{"compound": "Ac3Al2MoO9", "space_group": "P-3m1", "method": "r²SCAN+U", "electron mass (in the ab plane) [m_e]": 0.49, "electron mass (along c) [m_e]": 0.46}
{"compound": "K2DyHoSe4", "space_group": "P2/m", "method": "r²SCAN+rVV10", "electron mass (along b) [m_e]": 0.45, "electron mass (at 2° from a) [m_e]": 0.46, "electron mass (at 2° from the normal to the ab plane) [m_e]": 0.72}
{"compound": "AgNiF5", "space_group": "C2/c", "method": "r²SCAN+U", "electron mass (along b) [m_e]": 2.5, "electron mass (at 13° from a) [m_e]": 6.1}
{"compound": "CuInHfSe4", "space_group": "Imma", "method": "r²SCAN", "electron mass (along a) [m_e]": 0.20, "electron mass (along b) [m_e]": 0.33, "electron mass (along c) [m_e]": 0.54}
{"compound": "Li3Tl2Br5", "space_group": "C2/m", "method": "r²SCAN+rVV10", "electron mass (along b) [m_e]": 0.48, "electron mass (at 7° from a) [m_e]": 0.67, "electron mass (at 7° from the normal to the ab plane) [m_e]": 0.89}
{"compound": "YMgScS4", "space_group": "Imma", "method": "r²SCAN", "electron mass (along a) [m_e]": 0.59, "electron mass (along b) [m_e]": 0.60, "electron mass (along c) [m_e]": 0.65}
{"compound": "C10H12N8S2Zn", "space_group": "C2/c", "method": "r²SCAN+rVV10", "electron mass (along b) [m_e]": 4.6, "electron mass (at 9° from [101]) [m_e]": 9.5, "electron mass (at 10° from [10−1]) [m_e]": 25}
{"compound": "C20H28Cd3N2O20", "space_group": "P-1", "method": "r²SCAN+rVV10", "electron mass (at 4° from [1−10]) [m_e]": 3.0, "electron mass (at 5° from [110]) [m_e]": 7.4}